{"formula": "H interstitial near where pseudomorphic Al0.25Ga0.75As meets the (001) face of GaAs", "case": "depth 5.7 Å in GaAs from interface 1, 1 As + 1 Ga neighbours for q = +1, 1 Ga for q = -1", "xc": "HISS", "remark": "one site in one model; a metastable level in HSE06; the same calculation in HSE06 missed its lab check", "thermodynamic charge transition level ε(+1/0) referenced to the GaAs valence band maximum [eV]": 1.43}